DFT results

InGaPAs (space group P3m1), (11-20) surface, thickness t = 8.1 Å | r²SCAN | VBM depth below vacuum 5.50 eV